First-principles data

## iron(III) oxybromide (FeOBr) (Pca2_1, no. 29)
r2SCAN+U+rVV10 results
net spin moment: 0.00 Bohr magnetons per atom

## antiperovskite Co3SnC (Pm-3m)
GGA-PBEsol results
net spin moment: 0.29 Bohr magnetons per atom

## Mn4Ir2H11 (P1)
r²SCAN results
net spin moment: 0.00 Bohr magnetons per atom

## Mn2Pd2B (Cmmm, no. 65)
r²SCAN results
net spin moment: 0.00 Bohr magnetons per atom

## Co2ClF3 (C2/m)
r2SCAN+U+rVV10 results
net spin moment: 0.00 Bohr magnetons per atom

## YAlAs2 (Amm2, no. 38)
r2SCAN+rVV10 results
net spin moment: 0.00 Bohr magnetons per atom

## La12Co6Sn (Im-3, no. 204)
GGA-PBEsol results
net spin moment: 0.00 Bohr magnetons per atom

## silver tellurite (Ag2TeO3) (P2_1/c, no. 14)
HSE results
net spin moment: 0.00 Bohr magnetons per atom

## W3SiN6 (Cm, no. 8)
r²SCAN results
net spin moment: 0.00 Bohr magnetons per atom

## VWCr2 (Cmmm, no. 65)
r²SCAN results
net spin moment: 0.00 Bohr magnetons per atom

## MoAu3P2 (P-6m2, no. 187)
r2SCAN+rVV10 results
net spin moment: 0.00 Bohr magnetons per atom

## BaBe(BF4)F3 (P2_1, no. 4)
r²SCAN results
net spin moment: 0.00 Bohr magnetons per atom

## Ga3Se4 (P2, no. 3)
r2SCAN+rVV10 results
net spin moment: 0.00 Bohr magnetons per atom

## NbMn6Al6Si8 (I4mm, no. 107)
r²SCAN results
remark: the magnetic order is undecided
net spin moment: 0.05 Bohr magnetons per atom

## LaYIn4 (Amm2, no. 38)
r²SCAN results
net spin moment: 0.00 Bohr magnetons per atom

## TiFeBe4 (F-43m, no. 216)
r²SCAN results
net spin moment: 0.00 Bohr magnetons per atom

## epsilon-thulium sesquisulfide
r²SCAN results
remark: 4f moments left out
net spin moment: 0.00 Bohr magnetons per atom

## HfTi7MnB18 (P6mm, no. 183)
r²SCAN results
remark: the magnetic order is undecided
net spin moment: 0.10 Bohr magnetons per atom

## Tl2Ba2GeSe5 (P2_1, no. 4)
r²SCAN results
net spin moment: 0.00 Bohr magnetons per atom

## V3Si2O5(OH)4 (P31m)
r2SCAN+U results
remark: the magnetic order is undecided
net spin moment: 0.00 Bohr magnetons per atom

## InAlNbTe5 (P21)
r2SCAN+rVV10 results
remark: the magnetic order is undecided
net spin moment: 0.12 Bohr magnetons per atom

## Zr2Os3Zn (P6_3/mmc, no. 194)
r²SCAN results
net spin moment: 0.25 Bohr magnetons per atom

## Au2IrWSe6 (P-1, no. 2)
r2SCAN+rVV10 results
net spin moment: 0.00 Bohr magnetons per atom

## BiFe2AsO6 (Cmc2_1, no. 36)
r2SCAN+U results
net spin moment: 0.00 Bohr magnetons per atom